Simulation summary

Q: What does RPBE give for a Cr monomer on bare RuAl(110) (remark: the same calculation in r2SCAN+rVV10 missed its lab check on barriers)?
A: The E_a for hopping along the fast-diffusion direction is 0.633 eV.

Q: What does RPBE give for a Ni adatom on Ru(10-10) (remark: the same calculation in r2SCAN+rVV10 missed its lab check on barriers; the program warned about an electronic state; the slab's magnetism may be an artefact)?
A: The E_a for hopping along the fast-diffusion direction is 0.330 eV and the activation energy for adatom hopping in the second easiest direction is 0.911 eV.

Q: What does GGA-PBEsol give for an Ir adatom on Re(0001) (remark: the same calculation in r2SCAN+rVV10 missed its lab check on barriers)?
A: The E_a for hopping along the fast-diffusion direction is 0.722 eV.

Task: estimate the HSE06//r2SCAN+rVV10 result for an isolated Pd adatom on Cl-terminated Si(100)-(2×1) (one Cl per dimer atom) (remark: the same calculation in r2SCAN+rVV10 missed its lab check on barriers; the adatom is metastable, as it's lower once it enters or rearranges the surface; it may sink or react before it hops).
Answer: E_a for hopping along the fast-diffusion direction 0.146 eV and activation energy for adatom hopping in the second easiest direction 0.747 eV

Task: estimate the r2SCAN+rVV10 result for a single Zn adatom on bare ZrN(100) (remark: this method missed its lab check on barriers; the program warned about an electronic state).
Answer: E_a for hopping along the fast-diffusion direction 0.215 eV

Q: What does r2SCAN+rVV10 give for a Sn adatom on Rh(111) (remark: this method missed its lab check on barriers; the slab's magnetism may be an artefact)?
A: The E_a for hopping along the fast-diffusion direction is 0.135 eV.

Q: What does GGA-PBEsol give for a lone W adatom on the Ge-alloyed Al(111) surface, with Ge in 25% of top-layer sites (remark: not checked against measurements; the adatom is metastable, as it's lower once it enters or rearranges the surface; it may sink or react before it hops; functionals disagree on its spin; the added element's arrangement is assumed)?
A: The E_a for hopping along the fast-diffusion direction is 0.540 eV and the adatom–substrate atom exchange barrier is 0.016 eV.

Task: estimate the GGA-PBEsol result for a single Re adatom on Pd(111) (remark: the same calculation in r2SCAN+rVV10 missed its lab check on barriers; functionals disagree on its spin).
Answer: E_a for hopping along the fast-diffusion direction 0.081 eV

Task: estimate the GGA-PBEsol result for a Re adatom on Cu(111) (remark: the same calculation in r2SCAN+rVV10 missed its lab check on barriers).
Answer: E_a for hopping along the fast-diffusion direction 0.006 eV

Task: estimate the HSE06//r2SCAN+rVV10 result for one S atom adsorbed on a monolayer of h-BN (remark: the same calculation in r2SCAN+rVV10 missed its lab check on barriers; assumes that the spin changes freely along the path).
Answer: E_a for hopping along the fast-diffusion direction 0.558 eV

Task: estimate the HSE06//r2SCAN+rVV10 result for the Zn monomer on monolayer WSe2 (remark: the same calculation in r2SCAN+rVV10 missed its lab check on barriers).
Answer: E_a for hopping along the fast-diffusion direction 0.013 eV

Q: What does GGA-PBEsol give for an Ag monomer on bare MgO(100) (remark: the same calculation in r2SCAN+rVV10 missed its lab check on barriers)?
A: The E_a for hopping along the fast-diffusion direction is 0.149 eV.

Q: What does GGA-PBEsol give for a B adatom on W(211) (remark: the same calculation in r2SCAN+rVV10 missed its lab check on barriers)?
A: The E_a for hopping along the fast-diffusion direction is 0.983 eV.

Task: estimate the RPBE result for an isolated Pt adatom on strained Ta(110) (in-plane ε_xx = ε_yy = −1.5%) (remark: not checked against measurements).
Answer: E_a for hopping along the fast-diffusion direction 0.598 eV

Q: What does r2SCAN+rVV10 give for the V monomer on monolayer MoTe2 (remark: this method missed its lab check on barriers; the program warned about an electronic state)?
A: The E_a for hopping along the fast-diffusion direction is 0.509 eV.

Task: estimate the RPBE result for a Ti adatom on Au(111) (remark: the same calculation in r2SCAN+rVV10 missed its lab check on barriers; the adatom is metastable, as it's lower once it enters or rearranges the surface).
Answer: E_a for hopping along the fast-diffusion direction 0.029 eV and adatom–substrate atom exchange barrier 0.118 eV